Calculated properties

Crystal & System & Method & Remark & Q$_{Bader}$ of Hf (ground state) [e] & Bader charge on core-ionised Hf, counting the hole's positive charge [e] \\
\hline
HfO$_2$ (amorphous, 6.7 surface OH per nm²) & surface Hf atom (bonded to 7 O; 2.5 Å below the adsorbate-free surface's top heavy atom) beside intact adsorbed AlMe3, adsorption density 0.84 nm⁻² & r²SCAN on r²SCAN+rVV10 geometries & one small patch, and a learned potential made the glass; a bond of the surface opens & 2.66 & 2.81 \\